Calculations on the recoil ejection of AlF from the surface of F-modified α-Al2O3(0001) (O → 2 F, 0.7 nm⁻², from the bare surface) (AlF pushed outward along the surface normal as a whole, 2 Al-O and 1 Al-F bonds to the substrate, Al 1.63 Å under the highest atom, 1.37 nm² surface cell, 0 K) with DFT-r2SCAN (remark: on a coarse k-mesh that may miss the band edges) yield a calculated initial band gap of the slab (before the kick) of 5.28 eV.

Calculations on the recoil ejection of Hf from the surface of hydroxylated monoclinic HfO2(-111), 2.3 terminal and 2.3 bridging OH groups per square nanometre (Hf knocked outward at 0° to the surface normal, starting 2.28 Å below the highest atom, 6 Hf-O bonds to the substrate, 1.31 nm² supercell at 0 K) with DFT-r2SCAN (remark: on a coarse k-mesh that may miss the band edges) yield a calculated initial band gap of the slab (before the kick) of 4.91 eV.

With DFT-r2SCAN, we obtain for the (001) face of Bi2O2Se (space group No. 139) (anti-ThCr2Si2-type structure, 18.4 Å slab, with a stepped cut in a cell of 3.89 × 7.79 Å) (remark: the clean faces are a reconstruction, which may need heat to form; may depend on the slab's thickness; on a k-mesh that may miss the band edges) a calculated electronic gap of the slab including its surface bands of 1.05 eV.

Calculations on the recoil ejection of Si from the surface of bare β-Si3N4(10-10) (kick along the outward normal to the Si atom, which has 4 Si-N bonds to the surface and lies 0.55 Å below the highest atom, 1.32 nm² cell at 0 K) with DFT-r2SCAN (remark: on a coarse k-mesh that may miss the band edges) yield a calculated initial band gap of the slab (before the kick) of 1.90 eV.